At the r²SCAN level, ordered Hf0.25Ti0.75P (space group P3m1, trigonal) shows an electronic DOS at the Fermi energy of 0.37 per eV per atom.
According to r²SCAN, Y3AuZn3 (space group Imm2, orthorhombic) has an electronic DOS at the Fermi energy of 0.72 per eV per atom.
At the r2SCAN+rVV10 level, Sb3O2S2 (space group C2/m, monoclinic) shows an electronic DOS at the Fermi energy of 0.26 per eV per atom.
At the r²SCAN level, La3NiSi3 (space group C2/m) shows an electronic DOS at the Fermi energy of 0.43 per eV per atom.
According to r²SCAN, PtGaSn (space group F-43m, cubic) has an electronic DOS at the Fermi energy of 0.30 per eV per atom.
At the r²SCAN level, ScTiGa2 (space group P4/mmm, tetragonal) shows an electronic DOS at the Fermi energy of 0.66 per eV per atom.
According to r²SCAN, LaIrPtGa2 (space group P4/nmm, tetragonal) has an electronic DOS at the Fermi energy of 0.47 per eV per atom.
At the r²SCAN level, Sr3Pd3Si (space group C2/m, monoclinic) shows an electronic DOS at the Fermi energy of 0.40 per eV per atom.
According to r²SCAN, Sc6AsS3 (space group P2_1/m, monoclinic) has an electronic DOS at the Fermi energy of 0.57 per eV per atom.
According to r²SCAN, MgRh2Ge2 (space group P2_1/m, monoclinic) has an electronic DOS at the Fermi energy of 0.45 per eV per atom.
At the r²SCAN level, V4MoRu3 (space group Pmmm, orthorhombic) shows an electronic DOS at the Fermi energy of 0.90 per eV per atom.
According to r²SCAN, BaCaPd2 (space group Amm2) has an electronic DOS at the Fermi energy of 0.18 per eV per atom.
At the r²SCAN level, Ca2Cu2Al (space group Immm) shows an electronic DOS at the Fermi energy of 0.41 per eV per atom.
According to r2SCAN+rVV10, IrCl4F6 (space group P2_1/c, monoclinic) has an electronic DOS at the Fermi energy of 0.30 per eV per atom.
At the r²SCAN level, BaIn2Ge2 (space group I4/mmm) shows an electronic DOS at the Fermi energy of 0.32 per eV per atom.
According to r²SCAN, ZrPd4Pt3 (space group Immm, orthorhombic) has an electronic DOS at the Fermi energy of 0.67 per eV per atom.